First-principles data

Crystal & System & Method & Remark & Reaction energy per additional molecule as coverage goes from 3.54 to 4.04 nm⁻² (negative if favourable) [eV] & Reaction energy per additional molecule as coverage goes from 4.04 to 4.72 nm⁻² (negative if favourable) [eV] \\
\hline
(110) face of bare tungsten & ordered monolayer of the thiol C6H6S (R-SH → RS* + ½ H2, R = phenyl) & optB88-vdW on rev-vdW-DF2 geometries & not checked against measurements; a small difference, which magnifies errors; at one density or more, a ring has leant over, and binds through its carbons & -1.5 & -3.2 \\